According to PET-OMat-S (machine-learned potential), trigonal Al3GaIn2P6 (#156) has a G_VRH of 39.88 GPa, a Young's modulus (Voigt–Reuss–Hill average) of 100.9 GPa, an elastic tensor component C11 of 126.8 GPa, an elastic tensor component C12 of 48.95 GPa, an elastic tensor component C13 of 35.62 GPa and an elastic tensor component C33 of 151.9 GPa.